isolated slab with 6 metal-atom layers built from bulk P42/nmc ZrO$_{2}$ in the (110) orientation, Miller indices referred to a 3.6 × 3.6 × 5.2 Å cell, 1 HCl adsorbed per 26 Å² surface cell on each side
functional: r²SCAN+rVV10
remark: not checked against measurements; it may have no barrier to the lower form; sensitive to the arrangement of H; only metastable
mean bond length in cation layer 1 (counted from the face with the higher vacuum level): 2.158 Å
mean bond length in cation layer 2 (counted from the face with the higher vacuum level): 2.145 Å
mean bond length in cation layer 3 (counted from the face with the higher vacuum level): 2.157 Å
mean bond length in cation layer 4 (counted from the face with the higher vacuum level): 2.158 Å
mean bond length in cation layer 5 (counted from the face with the higher vacuum level): 2.126 Å
mean bond length in cation layer 6 (counted from the face with the higher vacuum level): 2.153 Å

a free-standing (211) film of 5 cation layers cut from antipolar orthorhombic (Pbca) Hf0.5Zr0.5O2, indexed on a 10.0 × 5.2 × 5.1 Å cell, Hf and Zr in alternate planes, at -1.5% biaxial strain, bare
functional: r²SCAN+rVV10
remark: not checked against measurements
mean bond length in cation layer 1 (counted from the face with the higher vacuum level): 2.109 Å
mean bond length in cation layer 2 (counted from the face with the higher vacuum level): 2.128 Å
mean bond length in cation layer 3 (counted from the face with the higher vacuum level): 2.129 Å
mean bond length in cation layer 4 (counted from the face with the higher vacuum level): 2.129 Å
mean bond length in cation layer 5 (counted from the face with the higher vacuum level): 2.108 Å

free-standing (10$\bar{1}$1) film of 6 cation layers cut from hexagonal (P-3m1) La$_{2}$O$_{3}$, 2×1 slab supercell, top and bottom each binding 5 H$_{2}$O per 55 Å² cell, (hkl) in the 3.9 × 3.9 × 6.1 Å setting
functional: r²SCAN+rVV10
remark: not checked against measurements
mean bond length in cation layer 1 (counted from the surface, mean of both faces): 2.503 Å
mean bond length in cation layer 2 (counted from the surface, mean of both faces): 2.446 Å
mean bond length in cation layer 3 (counted from the surface, mean of both faces): 2.442 Å